| Formula | Case | Theory | Remark | ¹⁷O quadrupolar coupling constant C_Q [MHz] |
|---|---|---|---|---|
| amorphous InGaZnO4 | O atom (bonded to 1 Ga and 2 Zn; to 1 In, 1 Ga and 2 Zn without the defect; 3.00 Å from the defect) at an O vacancy (charge +2; the missing O was bonded to 1 Ga and 2 Zn; nearest metals Zn at 2.2 Å, Ga at 2.5 Å, Zn at 2.8 Å, Ga at 3.1 Å and Ga at 3.5 Å) | HSE06 on r2SCAN geometries | such values missed their lab check; a learned potential made the glass | 5.07 |